HSE06 gives RbAu3Si [R3] a calculated largest energy gap near the Fermi level of 0.264 eV and a calculated E_gap (HOMO-LUMO) of 0.264 eV. PBEsol predicts that CdInPSe [R3m, no. 160] has an incompressibility of 59 GPa. WC gives the (1 1 0) surface plane of Nb2VMo [F-43m, no. 216] (8.9 Å thin film) a workfunction of 4.13 eV. rVV10 gives a sheet of Sn2Se3 [R-3m] (3 layers) (remark: doubtful) a cleavage energy of 0.47 J m⁻². r²SCAN gives the (0 0 1) surface plane of potassium tetrachloroferrate(III) [P21/c, no. 14] (4.9 Å thin film) a surface formation energy of 0.07 J m⁻². PBEsol gives RbKScSbTe4 [P2/m, no. 10] a Voigt–Reuss–Hill shear modulus of 17.93 GPa, a Hill-averaged Young's modulus of 45.05 GPa, a largest normal-mode wavenumber at the simulation cell's Brillouin-zone center of 206.1 cm⁻¹, an energy relative to the composition-weighted average of K2ScSbTe4 and Rb2ScSbTe4 in their P2/m forms of 4.391 meV/atom, a ν_VRH of 0.256 and an isotropic aggregate VP of 3.345 km s⁻¹. SevenNet-l3i5+D3(BJ) (machine-learned potential) gives the (0001) surface plane of α-gallium oxide [R-3c, no. 167] (4.5 Å thin film) a surface formation energy of 1.32 J m⁻². PET-OMat-S (machine-learned potential) predicts that the (1 0 0) surface plane of GeSiC [I41md, no. 109] (10.0 Å thin film) has a surface formation energy of 0.97 J m⁻².